{"formula": "LuScGe2O7", "sg": "C2", "xc": "r²SCAN", "volume [Å³ per atom]": 13.0}
{"formula": "γ-Cu3Sn", "sg": "Fm-3m", "xc": "GGA-PBEsol", "density of states within about 0.2 eV of the Fermi level [states/eV per atom]": 0.207, "mean Fermi velocity [10⁵ m/s]": 12.68}
{"formula": "CdScAlSe2Te2", "sg": "#5", "xc": "HSE06", "remark": "doubtful: it includes the strain energy of another functional's geometry", "formation energy [eV per atom]": -0.96}
{"formula": "ordered GaAs0.4Sb0.6", "sg": "#119", "case": "uniaxial strain ∥ [110]: +0.8%", "xc": "r²SCAN", "volume [Å³ per atom]": 26.4}